{"formula": "C₂H₇N₃S₂", "sg": "P1̄, no. 2", "xc": "rVV10", "calculated direct gap Eg,dir [eV]": 1.412}
{"formula": "ordered Cd₀.₅Hg₀.₅O", "sg": "P4/nmm, no. 129", "xc": "DFT (PBEsol)", "density of states N(E) averaged over approximately EF ± 0.2 eV [states/eV per atom]": 0.132}
{"formula": "ordered ScZr₀.₅Ti₀.₅Co₂", "sg": "P4/mmm, no. 123", "case": "+3.6% biaxial strain in the (100) plane", "xc": "DFT (LDA)", "density of states N(E) averaged over approximately EF ± 0.2 eV [states/eV per atom]": 0.804, "spin polarization near the Fermi level [%]": 8.31, "max. atomic spin moment ms [μ_B]": 0.621}
{"formula": "Hf₃Zr₂TaN₆", "sg": "P3m1, no. 156", "xc": "SOGGA11", "V/N [Å^3/atom]": 11}
{"formula": "CdLi₂SiTe₄", "sg": "I4̄2m, no. 121", "xc": "vdW-DF-cx", "G_VRH [GPa]": 9.39, "E_VRH [GPa]": 25.41, "c11 [GPa]": 41.02, "c12 [GPa]": 30.18, "c13 [GPa]": 21.89}
{"formula": "ZrNi₅", "sg": "C2/m, no. 12", "xc": "DFT (r2SCAN)", "D_calc [g/cc]": 8.819, "average nearest-neighbor distance [Å]": 2.465, "lattice parameter a [Å]": 8.077, "unit-cell parameter b [Å]": 3.659, "c lattice constant [Å]": 5.161, "∠(a, c) of the conventional cell [°]": 108.2}
{"formula": "Cd3ZnS3Te", "sg": "P3m1", "case": "-2% uniaxial strain along [11-20]", "xc": "DFT (LDA)", "calculated bandgap energy [eV]": 0.0}
{"formula": "Co3Ni2Cu2", "sg": "R3m", "xc": "PET-OMat-S (machine-learned potential)", "lowest zone-center optical phonon frequency (negative if imaginary) [1/cm]": 57.94}
{"formula": "Cd2Al2SiGeO8F2", "sg": "C2", "xc": "SevenNet-0+D3(BJ) (machine-learned potential)", "V/N [Å^3/atom]": 11}
{"formula": "FeAu2Ag6", "sg": "C2/m", "xc": "optPBE-vdW", "magnetic moment per atom [μ_B/atom]": 0.3}
{"formula": "Ru₃NiAl₄", "sg": "Cmmm, no. 65", "xc": "DFT (r2SCAN)", "V/N [Å^3/atom]": 13}
{"formula": "Gd2Pd6In", "sg": "P-3m1", "case": "+1.5% uniaxial strain along [0001]", "xc": "DFT (r2SCAN)", "spin polarization near the Fermi level [%]": 4.21, "max. atomic spin moment ms [μ_B]": 7.091, "energy relative to the unstrained structure [meV/atom]": 0.999, "stress along the uniaxial loading direction (positive for tension) [GPa]": 1.072}
{"formula": "TiPt2S3Se3", "sg": "P3m1", "case": "-0.8% biaxial strain in the (0001) plane", "xc": "DFT (LDA)", "density of states N(E) averaged over approximately EF ± 0.2 eV [states/eV per atom]": 0.136}
{"formula": "In5PAs4", "sg": "Imm2", "case": "+2.25% biaxial strain in the (100) plane, other dimensions held", "xc": "PET-OMat-S (machine-learned potential)", "energy relative to the unstrained structure [meV/atom]": 10.52, "half-trace of the in-plane stress tensor (compression negative) [GPa]": 2.445}
{"formula": "Fe₄Cd₃Ge", "sg": "P4/mmm, no. 123", "case": "on the lattice of Fe4Al3Ge", "xc": "optB86b-vdW", "magnetic moment per atom [μ_B/atom]": 0.6}
{"formula": "2H-WS2", "sg": "P63/mmc", "case": "+1.2% shear strain between [1-100] and [0001]", "xc": "rVV10", "energy relative to the unstrained structure [meV/atom]": 0.120, "tangential stress [GPa]": 0.171}
{"formula": "Ba3In2Bi4", "sg": "C2/m", "xc": "N12", "remark": "doubtful: it includes the strain energy of another functional's geometry", "formation energy per atom [eV/atom]": -0.5}
{"formula": "SrZnGe2O6", "sg": "R-3", "xc": "MACE-MPA-0 (machine-learned potential)", "formation energy per atom [eV/atom]": -2.0}
{"formula": "Rb₃K₂AuSb₂", "sg": "R3̄m, no. 166", "xc": "evGW0@r2SCAN", "calculated bandgap energy [eV]": 2.0}
{"formula": "Sc₂SnO", "sg": "P6₃/mmc, no. 194", "xc": "DFT (PBEsol)", "density of states N(E) averaged over approximately EF ± 0.2 eV [states/eV per atom]": 0.462}
{"formula": "W5V2", "sg": "I4/mmm", "xc": "PET-OMat-S (machine-learned potential)", "formation energy per atom [eV/atom]": 0.0}
{"formula": "YNiO₂", "sg": "P4/mmm, no. 123", "case": "on the lattice of LaNiO2", "xc": "DFT (r2SCAN)", "remark": "doubtful", "G_VRH [GPa]": 41.07, "E_VRH [GPa]": 108.3, "c11 [GPa]": 246.3, "c12 [GPa]": 115.5, "c13 [GPa]": 7.51, "c33 [GPa]": 184.7}
{"formula": "LiBSe2", "sg": "I-42d", "xc": "r2SCAN+D3(BJ)-ATM+SOC", "V/N [Å^3/atom]": 18}
{"formula": "CaAg6Ge2", "sg": "P4/mmm", "xc": "DFT (r2SCAN)", "lattice parameter a [Å]": 4.352, "c lattice constant [Å]": 9.070, "D_calc [g/cc]": 8.048, "average nearest-neighbor distance [Å]": 2.705, "minimum first-shell distance around Ag [Å]": 2.617, "longest center-to-vertex distance in the Ag coordination polyhedron [Å]": 3.329}
{"formula": "Ag2CuSn2", "sg": "I4mm", "xc": "r2SCAN+rVV10", "V/N [Å^3/atom]": 19}
{"formula": "Rb₃FeH₆", "sg": "Fm3̄m, no. 225", "xc": "hybrid DFT (HSE06)", "max. atomic spin moment ms [μ_B]": 1.135}
{"formula": "Al4BiAs2", "sg": "P1", "xc": "PET-OMat-S (machine-learned potential)", "V/N [Å^3/atom]": 23}
{"formula": "Ni₅AgCu₄In₂", "sg": "Cm, no. 8", "xc": "DFT (r2SCAN)", "density of states N(E) averaged over approximately EF ± 0.4 eV [states/eV per atom]": 0.516}
{"formula": "LaFeGa5", "sg": "P4/mmm", "xc": "DFT (r2SCAN)", "remark": "not the ground state; doubtful", "D_calc [g/cc]": 6.932, "average nearest-neighbor distance [Å]": 2.649, "lattice parameter a [Å]": 4.307, "c lattice constant [Å]": 7.017, "avg. NN distance at the Fe site (8 neighbors) [Å]": 2.490}
{"formula": "ordered Hf₀.₅Zr₀.₅B₂", "sg": "P6/mmm, no. 191", "case": "-2% biaxial strain in the (10-10) plane", "xc": "DFT (LDA)", "density of states N(E) averaged over approximately EF ± 0.2 eV [states/eV per atom]": 0.098, "energy relative to the unstrained structure [meV/atom]": 16.62, "half-trace of the in-plane stress tensor (compression negative) [GPa]": -14.25}
{"formula": "C16H4F6P2O2", "sg": "P-1", "xc": "rVV10", "calculated bandgap energy [eV]": 1.4}
{"formula": "ordered Sn₀.₄Ge₀.₆Se", "sg": "Immm, no. 71", "case": "+3% biaxial strain in the (001) plane", "xc": "vdW-DF2", "V/N [Å^3/atom]": 29}